## 2H-WSe2, defect pair of O at the Se position and Ta at the W position, 2H polytype, at the measured lattice, charge -1, atom: W with 1 O at 2.07 Å and 5 Se at 2.52 to 2.54 Å, 2.1 Å from the defect
DFT (r2SCAN) results
ground-state Bader charge of W: 1.25 e
change in W Bader charge relative to the perfect crystal: 0.15 e